{"formula": "Al(C2H5)3I* dissociation into Al(C2H5)2I* and C2H5* on the Al/Sc-terminated Al3Sc(111) surface", "xc": "harmonic transition-state theory on optB88-vdW//rev-vdW-DF2", "remark": "the same calculation in rev-vdW-DF2 missed its lab check on barriers; the barrier may be far too high, as the top wasn't joined to the reactant; no saddle, as the path falls straight to the products", "log10(k_f/s⁻¹) at 200 °C": 5.6, "log10(k_f/s⁻¹) at 300 °C": 6.6, "log10(k_f/s⁻¹) at 400 °C": 7.3}
{"formula": "reaction Ru(C2H5)Cp(CO)2* → Ru(C2H5)Cp(CO)* + CO* on Ru(0001) precovered with 10.1 O per nm²", "case": "supercell area of 1.59 nm²", "xc": "harmonic transition-state theory on r2SCAN+rVV10//rev-vdW-DF2", "remark": "the same calculation in rev-vdW-DF2 missed its lab check on clean surfaces' barriers; may be too fast, as any rise to the separated fragments isn't counted", "log10(k_f/s⁻¹) at 200 °C": 12.4, "log10(k_f/s⁻¹) at 300 °C": 12.4, "log10(k_f/s⁻¹) at 400 °C": 12.4}
{"formula": "the reaction MoO2Br2* → MoO2Br* + Br* on Si-terminated tetragonal MoSi2(112) precovered with 6.5 Br per nm²", "case": "1.24 nm² cell", "xc": "harmonic transition-state theory on optB88-vdW//rev-vdW-DF2", "remark": "the same calculation in rev-vdW-DF2 missed its lab check on clean surfaces' barriers; the surface itself rearranges; it may split as it lands; the layer has a lower arrangement that the search missed; no saddle, and the path may rise further; may be too fast, as any rise to the separated fragments isn't counted", "log10(k_f/s⁻¹) at 200 °C": 3.7, "log10(k_f/s⁻¹) at 300 °C": 5.2, "log10(k_f/s⁻¹) at 400 °C": 6.3}
{"formula": "the reaction H2* + Cl* → HCl* + H* on Mo(321) precovered with 7.2 Cl per nm²", "case": "1.11 nm² cell", "xc": "harmonic transition-state theory on r2SCAN+rVV10//rev-vdW-DF2", "remark": "the same calculation in rev-vdW-DF2 missed its lab check on clean surfaces' barriers; the barrier may be too high, as the path starts above the reactants' lowest state", "log10 of the forward rate constant in s⁻¹ at 200 °C, per site at unit coverages": -4.9, "log10 of the forward rate constant in s⁻¹ at 300 °C, per site at unit coverages": -1.8, "log10 of the forward rate constant in s⁻¹ at 400 °C, per site at unit coverages": 0.3, "300 °C reverse rate constant per site at unit coverages, log10(k/s⁻¹)": 7.2}
{"formula": "reaction H2* + Br* → HBr* + H* on Si/Ti-terminated C54-TiSi2(131) (axes a < b < c)", "xc": "harmonic transition-state theory on RPBE//rev-vdW-DF2", "remark": "DFT didn't follow the whole path", "log10 of the forward rate constant in s⁻¹ at 200 °C, per site at unit coverages": -4.7, "log10 of the forward rate constant in s⁻¹ at 300 °C, per site at unit coverages": -1.7, "log10 of the forward rate constant in s⁻¹ at 400 °C, per site at unit coverages": 0.4, "300 °C reverse rate constant per site at unit coverages, log10(k/s⁻¹)": 12.0}
{"formula": "reaction RhCp(CO)2* + O* → RhCp(CO)* + CO2* on Rh(211) precovered with 7.9 O per nm²", "case": "supercell area of 1.78 nm²", "xc": "harmonic transition-state theory on optB88-vdW//rev-vdW-DF2", "remark": "the same calculation in rev-vdW-DF2 missed its lab check on clean surfaces' barriers; the layer rearranges into a higher form than its reference, and a lower one may exist; an adsorbate's ring lies on the surface, and has nearly left its metal; the barrier may be too low, as DFT didn't follow the whole path; may be too fast, as any rise to the separated fragments isn't counted", "log10 of the forward rate constant in s⁻¹ at 200 °C, per site at unit coverages": -2.2, "log10 of the forward rate constant in s⁻¹ at 300 °C, per site at unit coverages": 0.5, "log10 of the forward rate constant in s⁻¹ at 400 °C, per site at unit coverages": 2.4}
{"formula": "the reaction Ni(tmeda)Cl2* + B* → Ni(tmeda)Cl* + BCl* on Ni(111)", "case": "tmeda: tetramethylethylenediamine", "xc": "harmonic transition-state theory on rev-vdW-DF2", "remark": "this method missed its lab check on barriers; the path may rise further; only an estimate, as no saddle converged", "log10 of the forward rate constant in s⁻¹ at 200 °C, per site at unit coverages": 11.2, "log10 of the forward rate constant in s⁻¹ at 300 °C, per site at unit coverages": 11.3, "log10 of the forward rate constant in s⁻¹ at 400 °C, per site at unit coverages": 11.4, "300 °C reverse rate constant per site at unit coverages, log10(k/s⁻¹)": -2.8}
{"formula": "the reaction HF* → F* + H* on Si-terminated tetragonal WSi2(112) precovered with 16.9 F per nm²", "case": "1.24 nm² cell", "xc": "harmonic transition-state theory on r2SCAN+rVV10//rev-vdW-DF2", "remark": "the same calculation in rev-vdW-DF2 missed its lab check on clean surfaces' barriers; the surface itself rearranges; the layer has a lower arrangement that the search missed; may include a further rebuilding of the surface", "log10(k_f/s⁻¹) at 200 °C": 4.9, "log10(k_f/s⁻¹) at 300 °C": 6.0, "log10(k_f/s⁻¹) at 400 °C": 6.7}
{"formula": "the reaction CHCCCHCCHO* + O* → CHCCCHCCO* + OH* on Ir(100)", "xc": "harmonic transition-state theory on rev-vdW-DF2", "remark": "this method missed its lab check on barriers; close to its periodic image, so may depend on the cell's size", "log10 of the forward rate constant in s⁻¹ at 200 °C, per site at unit coverages": -1.6, "log10 of the forward rate constant in s⁻¹ at 300 °C, per site at unit coverages": 1.1, "log10 of the forward rate constant in s⁻¹ at 400 °C, per site at unit coverages": 3.1, "300 °C reverse rate constant per site at unit coverages, log10(k/s⁻¹)": -0.8}
{"formula": "surface reaction CH2OH* → CH2* + OH* on η2 CuAl(001) (Al/Cu termination, b < c < a setting)", "xc": "harmonic transition-state theory on r2SCAN+rVV10//rev-vdW-DF2", "remark": "the same calculation in rev-vdW-DF2 missed its lab check on barriers", "log10(k_f/s⁻¹) at 200 °C": 7.4, "log10(k_f/s⁻¹) at 300 °C": 8.6, "log10(k_f/s⁻¹) at 400 °C": 9.5, "300 °C reverse rate constant per site at unit coverages, log10(k/s⁻¹)": -1.0}
{"formula": "decomposition of adsorbed Ta(CH3) to adsorbed Ta(CH2) and adsorbed H on the nitrogen-terminated (10-11) face of ε-TaN", "xc": "harmonic transition-state theory on optB88-vdW//rev-vdW-DF2", "remark": "the same calculation in rev-vdW-DF2 missed its lab check on barriers", "log10(k_f/s⁻¹) at 200 °C": 7.4, "log10(k_f/s⁻¹) at 300 °C": 8.1, "log10(k_f/s⁻¹) at 400 °C": 8.5, "300 °C reverse rate constant per site at unit coverages, log10(k/s⁻¹)": 4.1}
{"formula": "the reaction Ni(tmeda)Cl2* → Ni(CH3N(CH2)CH2CH2N(CH3)CH3)Cl2* + H* on Ni/Si-terminated NiSi(111) precovered with 5.2 Cl per nm²", "case": "1.54 nm² cell, tmeda: tetramethylethylenediamine", "xc": "harmonic transition-state theory on optB88-vdW//rev-vdW-DF2", "remark": "the same calculation in rev-vdW-DF2 missed its lab check on clean surfaces' barriers; the layer rearranges into a higher form than its reference, and a lower one may exist; the search may have missed a lower arrangement of the layer; may be too fast, as any rise to the separated fragments isn't counted", "log10(k_f/s⁻¹) at 200 °C": -7.9, "log10(k_f/s⁻¹) at 300 °C": -4.4, "log10(k_f/s⁻¹) at 400 °C": -1.9, "decadic logarithm of the reactive sticking coefficient at 300 °C in the absence of blocking by the layer": -10.2}
{"formula": "reaction H2O* + O* → 2 OH* on Si-terminated HfSi(210) (axes b < c < a)", "xc": "harmonic transition-state theory on RPBE//rev-vdW-DF2", "log10 of the forward rate constant in s⁻¹ at 200 °C, per site at unit coverages": 7.4, "log10 of the forward rate constant in s⁻¹ at 300 °C, per site at unit coverages": 8.2, "log10 of the forward rate constant in s⁻¹ at 400 °C, per site at unit coverages": 8.8, "300 °C reverse rate constant per site at unit coverages, log10(k/s⁻¹)": 6.0}
{"formula": "formation of Al(CH3CH(CH2)CH3)2F* and RuF4* from Al(CH3CH(CH2)CH3)2* and RuF5* on the Al/Ru termination of RuAl(110)", "xc": "harmonic transition-state theory on r2SCAN+rVV10//rev-vdW-DF2", "remark": "the same calculation in rev-vdW-DF2 missed its lab check on barriers; a lower minimum lies just before the saddle; the slab's lower magnetic state isn't used", "log10 of the forward rate constant in s⁻¹ at 200 °C, per site at unit coverages": 9.4, "log10 of the forward rate constant in s⁻¹ at 300 °C, per site at unit coverages": 10.1, "log10 of the forward rate constant in s⁻¹ at 400 °C, per site at unit coverages": 10.5}
{"formula": "fragmentation of surface-bound Al(N(CH3)2)Cl2 into AlCl2 and N(CH3)2 adsorbates on the aluminum-terminated (100) facet of NiAl", "xc": "harmonic transition-state theory on RPBE//rev-vdW-DF2", "log10(k_f/s⁻¹) at 200 °C": 6.0, "log10(k_f/s⁻¹) at 300 °C": 7.4, "log10(k_f/s⁻¹) at 400 °C": 8.3, "300 °C reverse rate constant per site at unit coverages, log10(k/s⁻¹)": 7.7, "base-10 logarithm of the reactive sticking coefficient at 300 °C": 0.0}
{"formula": "surface reaction CH3C(CH2)N(a) → CH3CN(a) + CH2(a) on Si-terminated CoSi2(111) with Co preadsorbed at 2.7 atoms nm⁻²", "case": "supercell area of 1.12 nm²", "xc": "harmonic transition-state theory on optB88-vdW//rev-vdW-DF2", "remark": "the same calculation in rev-vdW-DF2 missed its lab check on clean surfaces' barriers", "log10(k_f/s⁻¹) at 200 °C": -0.1, "log10(k_f/s⁻¹) at 300 °C": 2.3, "log10(k_f/s⁻¹) at 400 °C": 4.0, "300 °C reverse rate constant per site at unit coverages, log10(k/s⁻¹)": 6.0}
{"formula": "the reaction HCHO* → CH2* + O* on Al-terminated D023-ZrAl3(110)", "xc": "harmonic transition-state theory on r2SCAN+rVV10//rev-vdW-DF2", "remark": "the same calculation in rev-vdW-DF2 missed its lab check on barriers", "log10(k_f/s⁻¹) at 200 °C": 6.6, "log10(k_f/s⁻¹) at 300 °C": 7.6, "log10(k_f/s⁻¹) at 400 °C": 8.4, "300 °C reverse rate constant per site at unit coverages, log10(k/s⁻¹)": -11.0, "base-10 logarithm of the reactive sticking coefficient at 300 °C": 0.0}
{"formula": "reaction AlH3(N(CH3)3)* → AlH2(N(CH3)3)* + H* on Al/Rh-terminated RhAl(110) precovered with 5.9 Cl per nm²", "case": "supercell area of 1.01 nm²", "xc": "harmonic transition-state theory on rev-vdW-DF2", "remark": "this method missed its lab check on clean surfaces' barriers; the layer rearranges into a higher form than its reference, and a lower one may exist; may be too fast, as any rise to the separated fragments isn't counted", "log10(k_f/s⁻¹) at 200 °C": 11.7, "log10(k_f/s⁻¹) at 300 °C": 12.0, "log10(k_f/s⁻¹) at 400 °C": 12.1, "decadic logarithm of the reactive sticking coefficient at 300 °C in the absence of blocking by the layer": 0.0}
{"formula": "reaction Mo(NH2)Cp2* → Mo(NH2)(Cp)* + (Cp)* on Mo/N-terminated β-Mo2N(001)", "xc": "harmonic transition-state theory on RPBE//rev-vdW-DF2", "remark": "an adsorbate's ring lies on the surface, and has nearly left its metal", "log10(k_f/s⁻¹) at 200 °C": 5.4, "log10(k_f/s⁻¹) at 300 °C": 6.7, "log10(k_f/s⁻¹) at 400 °C": 7.6}
{"formula": "reaction Hdmap* → dmap* + H* on Al/Cu-terminated θ-CuAl2(101)", "case": "Hdmap: 1-dimethylamino-2-propanol, dmap: 1-dimethylamino-2-propoxide", "xc": "harmonic transition-state theory on RPBE//rev-vdW-DF2", "log10(k_f/s⁻¹) at 200 °C": 10.3, "log10(k_f/s⁻¹) at 300 °C": 10.8, "log10(k_f/s⁻¹) at 400 °C": 11.2, "300 °C reverse rate constant per site at unit coverages, log10(k/s⁻¹)": 3.5, "base-10 logarithm of the reactive sticking coefficient at 300 °C": -6.6}
{"formula": "dissociation of adsorbed SiH3CH3 into adsorbed CH3 and SiH3 on the Si-terminated Mo3Si(110) surface precovered with 8.9 silicon atoms per nm²", "case": "supercell area of 1.35 nm²", "xc": "harmonic transition-state theory on RPBE//rev-vdW-DF2", "remark": "the surface itself rearranges; the reactant is unbound in this method, so this means little", "log10(k_f/s⁻¹) at 200 °C": -7.0, "log10(k_f/s⁻¹) at 300 °C": -4.1, "log10(k_f/s⁻¹) at 400 °C": -2.0}
{"formula": "CH3C(CH3)N(ads) → CH3CCH3(ads) + N(ads) on Al-terminated Ni2Al3(10-11)", "xc": "harmonic transition-state theory on RPBE//rev-vdW-DF2", "log10(k_f/s⁻¹) at 200 °C": 6.6, "log10(k_f/s⁻¹) at 300 °C": 7.9, "log10(k_f/s⁻¹) at 400 °C": 8.9, "300 °C reverse rate constant per site at unit coverages, log10(k/s⁻¹)": -0.8}
{"formula": "the reaction Al(CH3)2Cl* → Al(CH3)Cl* + CH3* on Al-terminated Al3Ti(110) precovered with 17.1 Al per nm²", "case": "1.4 nm² cell", "xc": "harmonic transition-state theory on rev-vdW-DF2", "remark": "this method missed its lab check on clean surfaces' barriers; the barrier may be too high, as the path starts above the reactants' lowest state; may be too fast, as any rise to the separated fragments isn't counted", "log10(k_f/s⁻¹) at 200 °C": 8.6, "log10(k_f/s⁻¹) at 300 °C": 9.2, "log10(k_f/s⁻¹) at 400 °C": 9.6, "base-10 logarithm of the reactive sticking coefficient at 300 °C": -0.3}
{"formula": "cyclo[C(O)CH2CH2CCHCH2CH2CH]_ad + O_ad → cyclo[C(O)CCH2CH2CHCCH2CH2]_ad + OH_ad on the (111) surface of Pt", "xc": "harmonic transition-state theory on r2SCAN+rVV10//rev-vdW-DF2", "remark": "the same calculation in rev-vdW-DF2 missed its lab check on barriers", "log10 of the forward rate constant in s⁻¹ at 200 °C, per site at unit coverages": 1.8, "log10 of the forward rate constant in s⁻¹ at 300 °C, per site at unit coverages": 3.7, "log10 of the forward rate constant in s⁻¹ at 400 °C, per site at unit coverages": 5.1, "300 °C reverse rate constant per site at unit coverages, log10(k/s⁻¹)": 2.6}
{"formula": "reaction CoCp2* + H* → Co(Cp)* + CpH* on Co(0001)", "xc": "harmonic transition-state theory on r2SCAN+rVV10//rev-vdW-DF2", "remark": "the same calculation in rev-vdW-DF2 missed its lab check on barriers; its magnetic state may differ from rev-vdW-DF2's; the path may rise further; a lower path, on which other bonds change too, may exist; an H atom lies under the surface at this top, so a lower path may exist; only an estimate, as no saddle converged", "log10 of the forward rate constant in s⁻¹ at 200 °C, per site at unit coverages": -2.2, "log10 of the forward rate constant in s⁻¹ at 300 °C, per site at unit coverages": 0.2, "log10 of the forward rate constant in s⁻¹ at 400 °C, per site at unit coverages": 2.0, "300 °C reverse rate constant per site at unit coverages, log10(k/s⁻¹)": -8.7}
{"formula": "reaction Hf(N(CH3)2)CpN* → HfCpN* + N(CH3)2* on Hf/N-terminated HfN(100)", "xc": "harmonic transition-state theory on r2SCAN+rVV10//rev-vdW-DF2", "remark": "the same calculation in rev-vdW-DF2 missed its lab check on barriers", "log10(k_f/s⁻¹) at 200 °C": -0.8, "log10(k_f/s⁻¹) at 300 °C": 1.6, "log10(k_f/s⁻¹) at 400 °C": 3.4, "300 °C reverse rate constant per site at unit coverages, log10(k/s⁻¹)": 7.3}
{"formula": "the reaction SiI2* → SiI* + I* on Si/Ti-terminated Ti5Si3(0001)", "xc": "harmonic transition-state theory on rev-vdW-DF2", "remark": "this method missed its lab check on barriers; the program warned about an electronic state; further bonds break past the saddle", "log10(k_f/s⁻¹) at 200 °C": 2.4, "log10(k_f/s⁻¹) at 300 °C": 4.2, "log10(k_f/s⁻¹) at 400 °C": 5.5, "300 °C reverse rate constant per site at unit coverages, log10(k/s⁻¹)": -4.2, "base-10 logarithm of the reactive sticking coefficient at 300 °C": 0.0}
{"formula": "reaction Rh(CH2CHCH2)(CO)* → Rh(CH2CHCH2)* + CO* on Si-terminated MnP-type RhSi(011) (axes b < a < c) precovered with 6.3 Cl per nm²", "case": "supercell area of 1.58 nm²", "xc": "harmonic transition-state theory on optB88-vdW//rev-vdW-DF2", "remark": "the same calculation in rev-vdW-DF2 missed its lab check on clean surfaces' barriers; the barrier may be far too high, as the path may not begin at the reactant's lowest pose", "log10(k_f/s⁻¹) at 200 °C": 2.9, "log10(k_f/s⁻¹) at 300 °C": 4.7, "log10(k_f/s⁻¹) at 400 °C": 6.0, "300 °C reverse rate constant per site at unit coverages, log10(k/s⁻¹)": 2.4}
{"formula": "step cyclo[C(CF3)CHC(CF3)OSiO]* → SiOC(CF3)(CHC(CF3)(O))* on the Cu(111) slab", "xc": "harmonic transition-state theory on r2SCAN+rVV10//rev-vdW-DF2", "remark": "the same calculation in rev-vdW-DF2 missed its lab check on barriers; only an estimate, as no saddle converged", "log10(k_f/s⁻¹) at 200 °C": 4.0, "log10(k_f/s⁻¹) at 300 °C": 5.5, "log10(k_f/s⁻¹) at 400 °C": 6.6, "log10(k_−1/s⁻¹), reverse step, T = 300 °C": 12.1}
{"formula": "the reaction Al(CH3)2Cl* → Al(CH3)2* + Cl* on Al-terminated Al3Ta(110) precovered with 5.7 I per nm²", "case": "1.4 nm² cell", "xc": "harmonic transition-state theory on rev-vdW-DF2", "remark": "this method missed its lab check on clean surfaces' barriers; the layer rearranges into a higher form than its reference, and a lower one may exist; may be too fast, as any rise to the separated fragments isn't counted", "log10(k_f/s⁻¹) at 200 °C": 5.4, "log10(k_f/s⁻¹) at 300 °C": 6.6, "log10(k_f/s⁻¹) at 400 °C": 7.4}
{"formula": "the reaction AlI3* → AlI2* + I* on Al/Ir-terminated IrAl(110) precovered with 9.8 F per nm²", "case": "1.02 nm² cell", "xc": "harmonic transition-state theory on RPBE//rev-vdW-DF2", "remark": "the surface itself rearranges; the layer rearranges into a higher form than its reference, and a lower one may exist; an adsorbate has partly split; it may split as it lands; a ligand has nearly left the adsorbed molecule; the layer has a lower arrangement that the search missed; the barrier may be too high, as the path starts above the reactants' lowest state; the saddle has no imaginary mode on a rigid slab; the search may have missed a lower arrangement of the layer; may include a further rebuilding of the surface; may be too fast, as any rise to the separated fragments isn't counted", "log10(k_f/s⁻¹) at 200 °C": 9.2, "log10(k_f/s⁻¹) at 300 °C": 9.7, "log10(k_f/s⁻¹) at 400 °C": 10.0}
{"formula": "reaction ScCp2* + H* → Sc(Cp)* + CpH* on Sc/Si-terminated ScSi(010) (axes c < a < b)", "xc": "harmonic transition-state theory on optB88-vdW//rev-vdW-DF2", "remark": "the same calculation in rev-vdW-DF2 missed its lab check on barriers; the path's real top is probably higher; only an estimate, as no saddle converged", "log10 of the forward rate constant in s⁻¹ at 200 °C, per site at unit coverages": -14.0, "log10 of the forward rate constant in s⁻¹ at 300 °C, per site at unit coverages": -9.1, "log10 of the forward rate constant in s⁻¹ at 400 °C, per site at unit coverages": -5.8, "300 °C reverse rate constant per site at unit coverages, log10(k/s⁻¹)": 6.7}